Crystal  Symmetry  System  Theory  Remark  Result
trigonal RuCo₂Si₆  P3̄m1, No. 164  at 20 GPa  LAK  -  density of states within about 0.2 eV of the Fermi level 0.293 states/eV per atom
tetragonal Pb₂RuSnO₆  P4/mmm, No. 123  -  PBE  doubtful  density of states within about 0.2 eV of the Fermi level 0.343 states/eV per atom; largest spin moment on one atom 0.846 μB
tetragonal Ti₄CN  I4̄m2, No. 119  +2% uniaxial strain along [100], other dimensions held  LDA  -  density of states within about 0.2 eV of the Fermi level 0.539 states/eV per atom; energy relative to the unstrained cell 6.439 meV/atom; uniaxial stress, positive in tension 7.907 GPa
Zn3Pt3Si2  Pmmm  at 8 GPa  WC  -  density of states within about 0.2 eV of the Fermi level 0.274 states/eV per atom